First-principles data

## Ta2ReB6 (P-6m2)
PBE results
magnetization M: 0.00 μB/atom

## Mn5N3 (I4/mmm)
r²SCAN results
magnetization M: 0.00 μB/atom

## LaThPS3 (P21/m)
r²SCAN results
magnetization M: 0.00 μB/atom

## Ba4Fe3O10 (Cmce)
r2SCAN+U results
remark: the magnetic order is undecided
magnetization M: 0.71 μB/atom

## K2BiTaO6 (R-3m)
r²SCAN results
magnetization M: 0.00 μB/atom

## Ba2BiCuSe4 (Amm2)
r2SCAN+rVV10 results
magnetization M: 0.00 μB/atom

## Mn3SeS2 (P-62m)
r2SCAN+rVV10 results
magnetization M: 0.00 μB/atom

## Hf2IrGe (Pmc21)
r²SCAN results
magnetization M: 0.00 μB/atom